First-principles data

PdBe4Zn in R3m was studied in r²SCAN, where its volume per atom equals 10.1 A^3/atom. Within r²SCAN+rVV10, BiClO<sub>5</sub>Te<sub>2</sub> in P4/mmm is found to have a volume per atom of 14.5 A^3/atom. KNaPdTe2 in Cmc21 was studied in r²SCAN, where its volume per atom equals 30.4 A^3/atom. O<sub>6</sub>PScSi in P1 was studied in r²SCAN, where its volume per atom equals 14.6 A^3/atom. BNb<sub>3</sub>Re<sub>3</sub>Si<sub>2</sub> in Fmmm was studied in r²SCAN, where its volume per atom equals 14.0 A^3/atom. AgCaMg<sub>2</sub> in Cmcm was studied in r²SCAN, where its volume per atom equals 24.7 A^3/atom. BrFPd in P3m1 was studied in rev-vdW-DF2, where its volume per atom equals 20.6 A^3/atom. AlPd<sub>3</sub> in Cmcm was studied in GGA-PBEsol, where its volume per atom equals 14.7 A^3/atom. Within r²SCAN, Zr8P7 in Fm-3m is found to have a volume per atom of 19.4 A^3/atom. Rb2NaAlBi2 in Ibam was studied in r²SCAN+rVV10, where its volume per atom equals 35.9 A^3/atom. As<sub>2</sub>BiKMg<sub>4</sub> in P4/mmm was studied in r²SCAN, where its volume per atom equals 28.0 A^3/atom. Within GGA-PBE, Ca2ZnAlGe2 in P-6m2 is found to have a volume per atom of 22.9 A^3/atom.